compound & symmetry & system & method & surface energy [J/m^2] \\
\hline
(001) Ge(SeO3)2 surface & P21/c, no. 14 & terminated by O over Se & DFT-r2SCAN & 0.70 \\
(112) CaFe2(P2O7)2 surface & P-1, no. 2 & terminated by O over O and O & r²SCAN+U & 0.80 \\
(010) ZrCr2 surface & Cmcm, no. 63 & terminated by Cr over 2 Zr & DFT-r2SCAN & 1.90 \\
Zn2InPN4 & Pmn21 & (010) surface, ending in Zn2N2 over N & DFT-r2SCAN & 1.22 \\
(110) B2 zirconium cobalt surface & Pm-3m, no. 221 & terminated by ZrCo over ZrCo & DFT-r2SCAN & 2.00 \\
(21-30) strontium nickelate surface & P63mc, no. 186 & terminated by O over O, Sr and O & r²SCAN+U & 0.96 \\
(101) CuAgGa4 surface & P4/mmm, no. 123 & terminated by Ga over Ga and CuAg & DFT-r2SCAN & 0.85 \\
ScInO3 & R-3 & (01-12) surface, ending in 2 O over ScIn & DFT-r2SCAN & 1.33 \\
BaCuO2(O2) & P-1, no. 2 & (100)-oriented surface, terminated by O over O and O & DFT-r2SCAN & 0.41 \\
(110) TlNdP2S7 surface & P21/c, no. 14 & terminated by S over TlS & r²SCAN+rVV10 & 0.31 \\
ThCr2Si2-type BaRh2As2 & I4/mmm & (001) surface, ending in half a plane of Ba over As & DFT-r2SCAN & 0.62 \\
Mg4PdAu3 & R-3m & (0001) surface, ending in half a plane of Au over Mg, Au and Mg & DFT-r2SCAN & 1.02 \\